At the hybrid DFT (HSE06) level, near-interface N vacancy in SiO<sub>2</sub>/GaN(1-100) (1.8 Å deep in GaN, measured from interface 2, 4-fold coordinated by Ga) (remark: one site in one model; one charge is only metastable; this method missed its lab check) shows an energy of the -1/-3 transition level relative to the valence-band edge of GaN of 4.65 eV, a depth of the (-1/-3) level below the GaN conduction band minimum of -1.44 eV, a (-1/-3) charge transition level above the a-SiO<sub>2</sub> VBM of 5.92 eV and an energy from the -1/-3 transition level up to the amorphous SiO<sub>2</sub> CBM of 1.55 eV.
At the DFT (r2SCAN) level, near-interface O vacancy in Al<sub>2</sub>O<sub>3</sub>/GaN(0001) (Ga-face (0001) GaN/amorphous Al<sub>2</sub>O<sub>3</sub> interface 1, 0.8 Å on the a-Al<sub>2</sub>O<sub>3</sub> side, bonded to 2 Al + 1 Ga) (remark: one site in one model; a metastable level in HSE06; a lower structure may be missing; the same calculation in HSE06 missed its lab check) shows an energy of the +2/+1 transition level relative to the valence-band edge of GaN of 1.62 eV.